First-principles data

We ran PBEsol+DMFT on niobium(II) oxide (NbO) in Pm3̄m, cubic and found that its largest local d moment surviving at long times in the paramagnet is 0.115 μB and its highest instantaneous on-site magnetic moment of the d electrons is 1.578 μB. When Hf1 Ir2 Mn1 in Fm3̄m, cubic is calculated with DFT-PBEsol, the electron spin polarization in an energy window around EF is -15.29 % and the largest local magnetic moment (spin contribution) is 3.872 μB.